DFT results

| crystal | space group | system | experimental value | functional | remark | result |
|---|---|---|---|---|---|---|
| Ta2Ir2Zn | P4/mbm | - | - | TM | doubtful: it includes the strain energy of another functional's geometry | ΔEf -0.30 eV atom⁻¹ |
| Mg4ZnHgAs4 | P3m1 | - | - | DFT-LDA | - | volume per atom 20.0 A^3/atom |
| Ca6Cd2N | Fm-3m | +1% biaxial strain in the (111) plane, other dimensions held | - | r2SCAN+SOC | - | density of electronic states g(E) within roughly 0.2 eV on either side of the Fermi level 0.711 states/eV per atom |
| B2 MgLa | Pm-3m | - | - | BLYP | - | isotropic Poisson ratio (VRH) 0.250 |
| URuGa5 | P4/mmm | - | - | r2SCAN meta-GGA | not the ground state | density of electronic states g(E) within roughly 0.2 eV on either side of the Fermi level 0.583 states/eV per atom; spin polarization near the Fermi level 31.09 %; largest atomic spin magnetic moment 2.182 μB |
| KNiO6I | P312 | -1.2% uniaxial strain along [0001] | - | vdW-DF-C09 | doubtful | harmonic mean of the directional hole effective masses 3.979 m_e |
| Ba3MoO6 | C2/m | - | - | PET-MAD-S 1.6 (machine-learned potential) | - | volume per atom 16.9 A^3/atom |
| GaAl3PAs3 | P3m1 | - | - | M06 | - | calculated electronic band gap 2.76 eV |
| Ni2CdZn2Se5 | I-4m2 | - | - | PET-OMat-S (machine-learned potential) | - | volume per atom 22.7 A^3/atom |
| Sc6P2SbAs3 | Cm | - | - | DFT (PBEsol) | - | density of electronic states g(E) within roughly 0.4 eV on either side of the Fermi level 0.196 states/eV per atom |
| Ta3Cr2Mo4 | P-3m1 | +2.25% uniaxial strain along [1-100] | - | vdW-DF-cx | - | density of electronic states g(E) within roughly 0.2 eV on either side of the Fermi level 0.602 states/eV per atom |
| wurtzite AlAs | P63mc | -1% uniaxial strain along [0001] | unstrained AlAs (F-43m): electron mass = 0.34 m_e (300 K, density-of-states, per valley) | PBEsol+D3 | doubtful | conduction-band effective mass 0.30 m_e |
| MnPt3Ni12 | P4/mmm | - | - | WC | - | net spin moment 0.72 Bohr magnetons per atom |
| Co4NiCu | P3m1 | - | - | PET-OMat-S (machine-learned potential) | - | ΔEf 0.05 eV atom⁻¹ |
| UReB3 | P63/mmc | - | - | mBEEF | - | density of electronic states g(E) within roughly 0.2 eV on either side of the Fermi level 0.671 states/eV per atom |
| MoCoGaC | P63mc | - | - | vdW-DF3-opt1 | doubtful: it includes the strain energy of another functional's geometry | energy relative to the P-3m1 phase -12.70 meV atom⁻¹ |